Computed values

Crystal; Space group; Functional; Magnetic moment [Bohr magnetons per atom]
Ra4SrZr5O15; R-3m; DFT (r2SCAN); 0.00
cubic gold oxide (AuO); F-43m; DFT (r2SCAN); 0.00
orthorhombic intermetallic YPdSn₂; Cmcm; DFT (r2SCAN); 0.00
orthorhombic SbAsTe₃; Pnma; r2SCAN+D4; 0.00